Simulation summary

compound	symmetry	case	functional	remark	result
gas-phase reaction MoO2 → MoO + O	-	-	a collision-limit estimate on ωB97M(2)//PBE0-D3(BJ) with Lindemann falloff	not checked against measurements	log10 of the upper-bound first-order rate constant (s⁻¹) at 300 °C under 100 Pa of N2 -48.4
beta-Si3N4	P63/m, hexagonal	C atom occupying a N lattice site, 2c (on the threefold axis) N site, charge -1, no free-carrier scattering, 1e20 defects/cm³	HSE06 (partly with r2SCAN force constants) + T-matrix and Boltzmann transport	the same calculation in r2SCAN missed its lab check on dopants that give free carriers; the defect's scattering is probably a little low; the change in the bonds probably reaches beyond the atoms calculated; this method makes the pure crystal's conductivity far too high	avg. phonon-defect relaxation rate 1/τ_def (f = 2 THz) 0.095 ns⁻¹; avg. phonon-defect relaxation rate 1/τ_def (f = 3 THz) 0.68 ns⁻¹; avg. phonon-defect relaxation rate 1/τ_def (f = 4 THz) 1.8 ns⁻¹; avg. phonon-defect relaxation rate 1/τ_def (f = 6 THz) 18 ns⁻¹; avg. phonon-defect relaxation rate 1/τ_def (f = 8 THz) 25 ns⁻¹; avg. phonon-defect relaxation rate 1/τ_def (f = 12 THz) 22 ns⁻¹
clean Si(001)-2×1, with one Sn atom just under the site	-	reaction Si2H6(g) → Si2H5* + H* (dissociative adsorption) at the two atoms of one dimer (bare Si and bare Si), 2.36 nm² cell	r2SCAN+rVV10	not checked against measurements	binding energy before reaction (negative if bound) -0.61 eV; reaction energy with the separated reactants as the zero of energy, to the product -2.44 eV
magnesium at the coincidence interface joining Ru(0001) to β-Si3N4(0001)	-	one solute atom per 1.58 nm², matched at 25:3 surface cells, rotated by 30°, Si3N4 strained by 2.6% and 2.6%	RPBE	not checked against measurements; an idealized interface, with no sites tried inside the Si3N4	E_seg,min (from a bulk Ru substitutional site, negative if bound) -1.68 eV
a-HfO2 slab with 6.7 surface OH per nm²	-	reaction O-H* + HfCp(NMe2)3 → O-Hf(C5H5)(NMe2)2* + HNMe2 (HfCp(NMe2)3 = (cyclopentadienyl)tris(dimethylamido)hafnium) at a full inhibitor layer of 3-hexyne (bound by hexyne + H* → C6H11*; 2.5 per nm²), less one molecule per cell,, 1.19 nm² cell	r2SCAN+rVV10	one patch of a glass that a learned potential made	reacting H-N distance at the transition state 1.34 angstrom; reacting Hf-O distance at the transition state 3.78 angstrom; reacting O-H distance at the transition state 1.19 angstrom; reacting Hf-N distance at the transition state 2.19 angstrom
hydroxylated anatase TiO2(001), with 4.7 terminal OH per nm²	-	surface Ti atom (bonded to 5 O, and to O of the adsorbate; 1.5 Å below the adsorbate-free surface's top heavy atom) beside the adsorbed product of the step O-Ti(OiPr)3* + H2O → O-Ti(OH)(OiPr)2* + iPrOH (earlier: Ti(OiPr)4 binds at O-H and loses OiPr as iPrOH), coverage 0.78 per nm²	r2SCAN ΔSCF on r2SCAN+rVV10 geometries	its lab check passed, but had no case like this; the real surface's full reconstruction is left out; the product may have lower forms; less sure for a transition metal in a compound	Ti 2p3/2 CLS relative to the substrate component -0.21 eV; initial-state component of the Ti 2p3/2 binding energy shift with respect to the substrate line -0.28 eV; Ti 2p3/2 XPS shift due to final-state effects, measured from the substrate's own peak 0.07 eV
the gas-phase abstraction SiH3N(CH3)2 + O → SiH2N(CH3)2 + OH	-	-	ωB97X-D3(BJ)	-	Δ_rS(298 K, 1 bar) 22.9 J/(mol K); ΣZPE(products) − ΣZPE(reactants) -2.9 kJ mol⁻¹
reaction of AlH(CH3)2 with HCOOH to form AlH(HCOO)(CH3) and CH4 in the gas phase	-	-	collision theory for hard spheres 5 Å across	not checked against measurements; no saddle was found, and the real rate may be far lower	log10 of an upper bound on the high-pressure-limit rate coefficient in cm³ molecule⁻¹ s⁻¹ at 100 °C -9.4; log10 of an upper bound on the high-pressure-limit rate coefficient in cm³ molecule⁻¹ s⁻¹ at 200 °C -9.3; log10 of an upper bound on the high-pressure-limit rate coefficient in cm³ molecule⁻¹ s⁻¹ at 300 °C -9.3; log10 of an upper bound on the high-pressure-limit rate coefficient in cm³ molecule⁻¹ s⁻¹ at 400 °C -9.2
gas-phase reaction SeH(OMe) → Se + MeOH	-	-	transition-state theory on r2SCAN-D4//PBE0-D3(BJ)	not checked against measurements; the products need a change of spin	base-10 logarithm of the high-pressure limiting rate constant (in s⁻¹) at 200 °C -4.7; base-10 logarithm of the high-pressure limiting rate constant (in s⁻¹) at 300 °C -1.6; base-10 logarithm of the high-pressure limiting rate constant (in s⁻¹) at 400 °C 0.6
TiSi	Pnma, orthorhombic	C at an interstitial site, another low site, C next to 4 Ti and 2 Si, 1.78 Å from the nearest ideal Ti site	r2SCAN	-	nearest C–Ti separation 1.98 angstrom; nearest C–Si separation 2.03 angstrom
a-InGaZnO4 (cooling rate 3 K/ps)	-	O atom (bonded to 1 In, 1 Ga and 1 Zn at 1.83 to 2.08 Å), defect-free, quenched sample 2	r2SCAN	such values missed their lab check; a learned potential made the glass	¹⁷O quadrupolar coupling constant C_Q 4.56 MHz; electric-field-gradient (EFG) asymmetry η 0.28
α-cristobalite SiO2 (101) with silanol number α_OH = 4.9 nm⁻² (single silanols)	-	O atom (in C2H7O3Si; bonded to C and Si; one of 2 alike) of the adsorbed product of the step O-Si(nPr)(OMe)2* + H2O → O-Si(OH)(OMe)2* + C3H8 (earlier: Si(nPr)(OMe)3 binds at O-H and loses OMe as MeOH), coverage 0.61 per nm²	r2SCAN+rVV10	the product may have lower forms	d(O–C) 1.43 angstrom; d(O–Si) 1.61 angstrom; height z (z = 0 at the top heavy atom of the adsorbate-free surface) 2.2 angstrom
yttrium-doped wurtzite GaN (33.3% of cation sites)	-	(0001) film at -2% biaxial strain, one quasi-random Ga32Y16N48 cell	r2SCAN	not checked against measurements	electromechanical coupling factor kt² 5.0 %
Ge(100)-(2×1), with one OH and one H on each dimer, and every OH on the same side of the row	-	reaction O-H* + WF6 → O-WF5* + HF (first ligand exchange), 1.28 nm² cell	rev-vdW-DF2//r2SCAN+rVV10	not checked against measurements	binding energy before reaction (negative if bound) -0.70 eV; reaction energy from separated reactants to separated products -0.60 eV; E_rxn with the gaseous product still adsorbed, relative to the separated reactants -1.20 eV; E_des (product) 0.60 eV
the aqueous cleavage of the Si-O bond of Si(OH)3-OSiH3 (a cluster model of SiO2) by H2SO4	-	3 further explicit waters, etchant at 1 mol/L, its parts already together, associative path	r2SCAN-D4/SMD//B3LYP-D4	this method missed its lab check	complexation free energy at 25 °C (reactant complex minus separated reactants) 9.0 kJ mol⁻¹; G(adduct intermediate) − G(separated reactants) at 25 °C 61.3 kJ mol⁻¹; Gibbs free energy change ΔG on going from the separated reactants to the second TS (Si–O scission) at 25 °C 66.5 kJ mol⁻¹; G_rel of the product complex (25 °C, reference: infinitely separated reactants) 33.1 kJ mol⁻¹
the gas-phase dissociative electron attachment e⁻ + CHCl=CHCl → CHClCCl⁻ (as loosely held pieces) + H	-	parent molecule: (Z)-1,2-dichloroethylene	ωB97M-V//ωB97X-D3(BJ)	not checked against measurements	thermodynamic threshold (T = 0 K) 1.71 eV
rutile cell of 16 TiO2 formula units with 2 Ti replaced with Ga and 1 O atom removed	-	lowest arrangement found, stress-free, space group Cm, the ideal rutile cell's axes a ≤ b, single domain at 0 K and fixed strain	r2SCAN+rVV10 with PBEsol's Born charges and ε∞	this method missed its lab check; a very soft mode makes the permittivity uncertain along one axis; functionals disagree on how polar it is; the cell is polar, so this may be a frozen ferroelectric's response; undoped rutile TiO2 comes out much too soft	smallest principal static dielectric constant ε_s,min 89.8; middle eigenvalue of the static dielectric tensor 199; largest eigenvalue of the static dielectric tensor 497
GaN in the flat-layer P6_3/mmc-type hexagonal structure (planarity imposed), with Mg on 4.17% and Hf on 4.17% of cation sites	-	stress-free, one quasi-random Ga44Mg2Hf2N48 cell	HSE06 on r2SCAN+rVV10 geometries	not checked against measurements	valence-band maximum relative to that of the wurtzite phase, aligned at the anions 0.57 eV; E_CBM − E_CBM(wurtzite), aligned at the anions -0.01 eV
single copper atom on the (110) face of molybdenum	-	unreacted with the surface	RPBE	the same calculation in r2SCAN+rVV10 missed its lab check	binding energy relative to the free atom (positive = bound) 2.95 eV
Langmuir–Hinshelwood step H* + TiF4* → TiF3* + HF* over silicon-terminated C49-TiSi2(021) (a < c < b cell)	-	-	rev-vdW-DF2	this method missed its lab check; only an estimate, as no saddle converged	reaction barrier referenced to the separately adsorbed reactants 1.80 eV
Si dangling bond (backed by three O) with added F near the interface of SiO2 on Si(110)	-	4.3 Å into the amorphous SiO2 from interface 2	HSE06	one site in one model; shallow levels aren't counted; a lower structure may be missing	single stable charge state over the full range of E_F in the Si gap 0.00 e
Ta2N	P-3m1, trigonal	random vacancies on the N sublattice, 6.1 per 100 lattice sites, or 18% of the N sites	PBEsol	a cell changed shape, which a film might not allow	root-mean-square displacement of atoms from their ideal lattice positions 0.11 angstrom; largest principal strain against the perfect crystal at equal volume (in any cell, uncertain by up to 2 points) 4.2 %
a-InGaZnO (In:Ga:Zn = 1:2:1)	-	Zn atom (bonded to 5 O; to 4 O without the defect; 3.95 Å from the defect) at an O vacancy holding two H (charge 0; as two H on metals; the missing O was bonded to 1 In, 2 Ga and 1 Zn; nearest metals Zn at 1.9 Å, Ga at 2.0 Å, In at 2.2 Å, Ga at 3.0 Å and Ga at 3.2 Å)	r2SCAN	such values missed their lab check; a learned potential made the glass; includes a lasting rearrangement of the glass	⁶⁷Zn NQCC (C_Q) -19.7 MHz; electric-field-gradient (EFG) asymmetry η 0.73
splitting of surface-bound Ir(CH3C(O)CC(CH3)O)(CO)2 into surface-bound Ir(CO)2 and CH3C(O)CC(CH3)O on iridium(111)	-	-	RPBE//rev-vdW-DF2	-	transition-state energy relative to the adsorbed reactant 0.17 eV